Ge(100)-(2×1), with one H on each dimer atom, etch step (*Ge)2(*GeH)GeH + HBr(g) → (*Ge)2(*GeH)GeBr + H2(g) (HBr replacing H), 1.28 nm² cell
functional: transition-state theory on HSE06-D3(BJ)//r²SCAN+rVV10 with a CCSD(T) cluster correction
remark: r2SCAN+rVV10 missed its lab check on barriers; a lower path may exist
log10 of the rate of passage through the TS in s⁻¹ per free site from the gas-phase reactant at 1 Torr and 25 °C: -16.6
log10 of the rate of passage through the TS in s⁻¹ per free site from the gas-phase reactant at 1 Torr and 250 °C: -8.0
log10 of the rate of passage through the TS in s⁻¹ per free site from the gas-phase reactant at 1 Torr and 600 °C: -3.2
log10 of the elementary-step rate constant in s⁻¹ from the adsorbed state at T = 25 °C: -10.6
log10 of the elementary-step rate constant in s⁻¹ from the adsorbed state at T = 250 °C: -0.5

an isolated pair of neutral S and Lu atoms, lowest electronic state found, positive if the Lu end is positive
functional: scalar-relativistic r²SCAN
dipole moment at a separation of 0.6 Å: 2.69 D
dipole moment at a separation of 0.7 Å: 2.74 D
dipole moment at a separation of 0.8 Å: 2.67 D
dipole moment at a separation of 0.9 Å: 1.01 D
dipole moment at a separation of 1 Å: 1.44 D
dipole moment at a separation of 1.1 Å: 1.52 D

gaseous As(O)H2, name: dihydridooxoarsenic
functional: ωB97X-D3(BJ)
harmonic normal-mode frequency no. 1 of 6 counted from the lowest: 523 cm⁻¹
harmonic normal-mode frequency no. 2 of 6 counted from the lowest: 739 cm⁻¹
harmonic normal-mode frequency no. 3 of 6 counted from the lowest: 880 cm⁻¹
harmonic normal-mode frequency no. 4 of 6 counted from the lowest: 999 cm⁻¹
harmonic normal-mode frequency no. 5 of 6 counted from the lowest: 2208 cm⁻¹
harmonic normal-mode frequency no. 6 of 6 counted from the lowest: 2235 cm⁻¹

amorphous Al₂O₃ surface with 7.2 OH groups per nm² after bis(ethylcyclopentadienyl)ruthenium reacts with O-H* to form O-Ru(EtCp)* and release ethylcyclopentadiene, H2 adsorbed, 1.11 nm² surface unit cell, gas-phase pressure of 10 Pa
functional: transition-state theory on r²SCAN+rVV10
remark: not checked against measurements; one patch of a glass that a learned potential made; the adsorbed molecule has a nearly broken bond; the slab has a lower form
log₁₀ of the equilibrium fractional surface coverage of the undissociated molecule at 250 °C, reactions excluded: -9.3

self-trapped holes (a peroxide at charge +2) in amorphous Ga2O3, on atoms within a few Å of an O site at the top of the valence band, originally bonded to Ga at 1.80 Å, Ga at 1.87 Å, Ga at 2.13 Å
functional: r2SCAN
remark: a learned potential made the glass; not checked against measurements, and a related check on crystals missed; a single hole may be bound too weakly; one site in one model
trap depth Ec − Et (2+/+): 2.27 eV
trap level Et − Ev (2+/+): 0.24 eV

the reaction CH3F* → CH3* + F* on Al/Co-terminated CoAl(110)
functional: rev-vdW-DF2
remark: this method missed its lab check
ETS − EIS, with the adsorbed reactant as initial state: 0.87 eV
saddle-point energy with respect to the gaseous reactant: 0.65 eV

PhEt adsorbed on Mo(110), PhEt: ethylbenzene
functional: optB88-vdW//rev-vdW-DF2
remark: the same calculation in rev-vdW-DF2 missed its lab check
adsorption energy, with more negative values meaning stronger binding: -2.48 eV
ΔE_form (ref. CH₄(g) and H₂(g)): 4.94 eV

SiO(a) → O(a) + Si(a) dissociation step on the Si-terminated (112) facet of tetragonal MoSi₂
functional: optB88-vdW//rev-vdW-DF2
remark: the same calculation in rev-vdW-DF2 missed its lab check
saddle-point energy with respect to the gaseous reactant: -1.56 eV